First-principles data

According to r2SCAN, a (110) slab of Nb3Ta2Zr (#123) (7.0 Å slab) has a WF of 4.65 eV.
According to PET-OMAD-S (machine-learned potential), Hf substituting for Nb (next to 12 Al) in Ti3Nb3Al10 (Cmmm) (1 in 6) has a substitution energy of -0.19 eV.
According to PBEsol, the (010) surface of In4AlP2As3 (Cm) (4.2 Å film) has a surface energy σ of 0.54 J m⁻².
At the AM05 level, a neutral vacancy on the aluminum sublattice (8-fold site) in Al2Cu3Ni3 (#160) (32-atom host supercell) shows a near-Fermi-level density of states (DOS, window half-width ≈ 0.4 eV) of 0.588 states/eV per atom.
According to HSE06, a (11-20) slab of AlAs2In2N (#156) (7.9 Å slab) has a computed bandgap of 1.16 eV.
At the r²SCAN+SOC level, Al substituting for Zn in Ba3Zn2Sn2 (C2/m) (1 in 8) (remark: doubtful: it includes the strain energy of another functional's geometry) shows a substitution energy of 0.05 eV.
At the r2SCAN level, Al substituting for Ge in Na2Ga2GeSe6 (Fdd2) (1 in 4) shows a substitution energy of -0.69 eV.
At the r2SCAN level, CoPt2Rh6 (#12) shows a lattice constant a of 11.40 angstrom, a lattice constant b of 3.827 angstrom, a lattice parameter c of 6.035 angstrom, a crystal density of 14.18 g/cm³, an avg. NN distance r_NN of 2.661 angstrom and a lattice angle β of the conventional cell of 108.4 degrees.
According to PET-OMAD-S (machine-learned potential), BaAu2GaAl (I-4m2) has a min. optical phonon freq. at Γ (imag. as negative) of 62.30 cm-1.
According to HISS, a neutral interstitial oxygen atom in CrF5SZn (#1) (32-atom host supercell) has a computed largest energy gap near the Fermi level of 2.736 eV, a computed energy of the lowest unoccupied state relative to the highest occupied state of 2.736 eV, a total magnetization of the cell of 12 μ_B and a largest on-site spin moment of 2.581 μ_B.
According to MACE-MPA-0 (machine-learned potential), aluminum-site bismuth (site 1 of 2) in rhombohedral Al4C3 (1 out of 28) has a substitution energy of 5.02 eV.
According to AM05, a (110) slab of GePd2Sc2 (#15) (9.5 Å slab) has a WF of 2.51 eV.
At the LDA level, a (11-20) slab of CoH6LiNa2 (#164) (5.0 Å slab) shows a computed bandgap of 1.76 eV.
At the r²SCAN+rVV10 level, a (100) slab of As2GaNi7 (#139) (5.4 Å slab) (remark: doubtful: the cells may differ in a second way, such as a distortion that only some of them made, so their differences needn't come from the stated change) shows a near-Fermi-level density of states (DOS, window half-width ≈ 0.2 eV) of 0.708 states/eV per atom.
According to HSE06+D3, a sheet of MgCd2Cl6 (C2/m) (3 layers) has a computed bandgap of 5.34 eV.
According to r2SCAN, a neutral Al-on-Mg antisite in MgInAl (I4mm) (27-atom cell) has an average displacement of first-nearest-neighbor atoms away from the defect site of -0.027 angstrom and a max. displacement of host atoms of 0.046 angstrom.
According to r2SCAN, a (001) slab of B20 NiSi (#198) (6.7 Å slab) has a near-Fermi-level density of states (DOS, window half-width ≈ 0.2 eV) of 0.352 states/eV per atom.
At the r²SCAN+rVV10 level, the (100) surface of AgNiO2 (C2/m) (10.4 Å film) shows a net spin moment of 0.25 Bohr magnetons per atom.
According to PBEsol, a neutral scandium-on-nickel antisite defect in NiSc2Zn3 (#166) (24-atom host supercell) has a near-Fermi-level density of states (DOS, window half-width ≈ 0.4 eV) of 0.828 states/eV per atom.
At the SevenNet-0 (machine-learned potential) level, SrGaNbO5 (C2/c) shows a formation enthalpy of -2.58 eV per atom.
At the r²SCAN+SOC level, Ca2PdAu (P21/m) shows a near-Fermi-level density of states (DOS, window half-width ≈ 0.2 eV) of 0.357 states/eV per atom.
At the HSE06+D3 level, a sheet of LiCN4H2O (P-1) (2 layers) shows a VBM depth below vacuum of 6.47 eV.
According to HSE06, a (100) slab of AsPd3Se (#12) (15.3 Å slab) (remark: doubtful: it includes the strain energy of another functional's geometry) has a surface energy σ of 0.41 J m⁻².
At the LDA level, NiPY (#194) shows a near-Fermi-level density of states (DOS, window half-width ≈ 0.4 eV) of 0.490 states/eV per atom.